DFT results

Compound & Symmetry & Theory & Remark & Energy difference ΔE with respect to the zincblende phase [meV atom⁻¹] \\
\hline
wurtzite boron arsenide & - & PET-OMAD-S (machine-learned potential) & - & 11.61 \\
zinc(II) selenide (ZnSe) & P4/nmm & r²SCAN+D3(BJ) & doubtful: it includes the strain energy of another functional's geometry & 199.2 \\
GaP & R-3m & DFT (LDA) & doubtful: it includes the strain energy of another functional's geometry & 126.8 \\
wurtzite aluminum antimonide & - & DFT-PBEsol & - & 3.14 \\
hexagonal zinc telluride & P63mc & DFT-PBE & - & 6.28 \\
rocksalt cadmium sulphide & Fm-3m & revPBE+D3(BJ) & doubtful: it includes the strain energy of another functional's geometry & -8.21 \\